Computed values

compound	symmetry	functional	magnetic moment [μB/atom]
Rh$_{6}$Mn$_{5}$Ge	Immm	r2SCAN	0.00
uranium tetraboride	P4/mbm	r2SCAN	0.00
IrNi$_{14}$Cr	Amm2	r2SCAN	0.79
IrMn$_{3}$Si	P2$_{1}$3	r2SCAN	0.68